Simulation summary

When Pt9CuSb2 (P4/mmm) is calculated with r2SCAN, the quadrupole coupling size (Sb) is 10.5 MHz and the highest NQR line (Sb) is 3.15 MHz.